Within HSE06, an iron substitutional on manganese in MnRb$_{2}$Se$_{2}$ (space group Ibam) (sublattice concentration 1/6) (remark: not the ground state) is found to have a calculated widest gap near the Fermi level of 2.580 eV, a calculated gap between filled and empty levels of 2.580 eV, a net spin moment of the cell of 29 μB and a largest spin moment on one atom of 4.524 μB.